Simulation summary

added hydrogen atom in amorphous Ta4N, mean of per-cell values, equilibrium occupation probability of 0.5 for the minimum-energy site, ideal gaseous H2 | RPBE on rescaled r2SCAN geometries (remark: not checked against measurements; a learned potential made the glass) | log₁₀[p_gas(25 °C)/bar] -4.6 | log₁₀[p_gas(100 °C)/bar] -2.3 | log₁₀[p_gas(400 °C)/bar] 1.8
added nitrogen atom in amorphous Ta50C25N25, mean of per-cell values, equilibrium occupation probability of 0.5 for the minimum-energy site, ideal gaseous N2 | RPBE on rescaled r2SCAN geometries (remark: not checked against measurements; a most stable site has a host atom moved to another place, and a lower one may have been missed; a cell of the glass isn't fully settled; a learned potential made the glass) | log₁₀[p_gas(25 °C)/bar] -35.0 | log₁₀[p_gas(100 °C)/bar] -26.1 | log₁₀[p_gas(400 °C)/bar] -10.5